According to ωB97M-V//ωB97X-D3(BJ), the gas-phase reaction C6H5NH2 + SiH(NH2)3 → H2 + Si(NH2)3(NHC6H5) (second reactant: a molecular model of a hydride on nitride; surface modeled: silicon nitride) (remark: not checked against measurements) has an activation enthalpy at 298 K (from separated reactants, singlet path) of 135.8 kJ/mol.

According to CCSD(T)//ωB97X-D3(BJ), the gas-phase formation of SiH3SiH2Cl and SiH3Cl from SiH2Cl2 and Si2H6 by silylation (remark: not checked against measurements) has an activation enthalpy at 298 K (from separated reactants, singlet path) of 245.4 kJ/mol.

At the ωB97M(2)//PBE0-D3(BJ) level, the gas-phase reaction La(NHMe)3 → LaH(NHMe)2 + HN=CH2 (remark: not checked against measurements; the saddle lies below the separated products) shows an activation enthalpy at 298 K (one step) of 124.4 kJ/mol.

At the ωB97M-V//PBE0-D3(BJ) level, the gas-phase reaction Te(OiPr)2 → Te(OH)(OiPr) + propene (remark: not checked against measurements) shows an activation enthalpy at 298 K (one step) of 237.5 kJ/mol, a Gibbs energy of activation at 298 K and 1 bar (one step) of 234 kJ/mol, a Gibbs energy of activation at 500 K and 1 bar (one step) of 231 kJ/mol and a Gibbs energy of activation at 700 K and 1 bar (one step) of 229 kJ/mol.

At the CCSD(T)//PBE0-D3(BJ) level, the gas-phase reaction TiCp2Cl2 + H2O → TiCp2Cl(OH) + HCl (remark: not checked against measurements; the barrier from the reactants' complex may be much higher) shows an activation enthalpy at 298 K (one step, from separated reactants) of 90.1 kJ/mol.

At the ωB97M-V//ωB97X-D3(BJ) level, OsO4 + Si2H6 → OsO2(SiH3O)2 (addition, gas phase) (remark: not checked against measurements) shows an activation enthalpy at 298 K (from separated reactants, singlet path) of 67.8 kJ/mol.

At the ωB97M-V//PBE0-D3(BJ) level, the gas-phase reaction Nb(OEt)5 + NH3 → Nb(NH2)(OEt)4 + EtOH (remark: not checked against measurements; the saddle lies below the separated products; the barrier from the reactants' complex may be much higher) shows an activation enthalpy at 298 K (one step, from separated reactants) of 17.5 kJ/mol, a Gibbs energy of activation at 298 K and 1 bar (one step, from separated reactants) of 67 kJ/mol, a Gibbs energy of activation at 500 K and 1 bar (one step, from separated reactants) of 100 kJ/mol and a Gibbs energy of activation at 700 K and 1 bar (one step, from separated reactants) of 133 kJ/mol.

According to ωB97M-V//ωB97X-D3(BJ), the exchange reaction MoO2Br2(g) + Al(CH3)3(g) → MoO2(CH3)Br(g) + Al(CH3)2Br(g) (remark: not checked against measurements) has an activation enthalpy at 298 K (from separated reactants, singlet path) of -33.2 kJ/mol.

According to PW6B95-D3(BJ)//ωB97X-D3(BJ), gas-phase abstraction from SiH(CH3)3 by atomic hydrogen to form Si(CH3)3 and H2 (remark: the same calculation in ωB97M-V missed its lab check on activation energies; a lower saddle may exist) has an activation enthalpy at 298 K (from separated reactants, doublet path) of 1.2 kJ/mol.

According to ωB97M-V//PBE0-D3(BJ), the gas-phase reaction OCHNCO → NHCO + CO (remark: this method missed its lab check on main-group barriers) has an activation enthalpy at 298 K (one step) of 231.1 kJ/mol.

At the PBE0-D3(BJ)//ωB97X-D3(BJ) level, the gas-phase protolysis Ir(C2H4)2Cp + HI → Ir(C2H4)2I + CpH (remark: the same calculation in ωB97M-V missed its lab check on activation energies; the saddle lies below the separated products) shows an activation enthalpy at 298 K (from separated reactants, singlet path) of 87.9 kJ/mol.

At the PBE0-D3(BJ)//ωB97M-V level, the gas-phase reaction Zr(MeCp)(OiPr)3 → Zr(MeCp)H(OiPr)2 + Me2CO (remark: not checked against measurements; the saddle lies below the separated products) shows an activation enthalpy at 298 K (one step) of 189.9 kJ/mol.